First-principles data

r2SCAN+rVV10 with HSE06 band edges run on R-3m B13C2(0001) on Pmc21 InGaN2(010) [wurtzite (10-10)] (remark: this method failed a lab check: a barrier's change between two metals on one substrate) finished: n-type SBH = -0.193 eV, p-type SBH = 1.79 eV
r2SCAN with HSE06 band edges run on Ga2AsSb (001)/PdSi interface (remark: this method failed a lab check: a barrier's change between two contacts on one III–V crystal; this method failed a lab check: a barrier's change between two nitrides or other such compounds on Si or Ge) finished: n-type SBH = 0.164 eV, p-type SBH = 0.247 eV
r2SCAN+rVV10 with HSE06 band edges run on δ-NbN (100)/tetragonal Si3Ge (112) [diamond structure (110)] contact (remark: this method failed a lab check: a barrier's change between two metals on one substrate) finished: n-type SBH = 0.821 eV, p-type SBH = 0.00423 eV
r2SCAN+rVV10 with HSE06 band edges run on Bi(0001) on SrHfO3(001) (orthorhombic perovskite structure) finished: n-type SBH = 2.45 eV